DFT results

compound, space group, theory, calculated largest gap near EF [eV], calculated gap between the highest occupied and lowest unoccupied levels [eV]
scheelite-type SrMoO4, I41/a, HSE06 hybrid DFT, 5.413, 5.413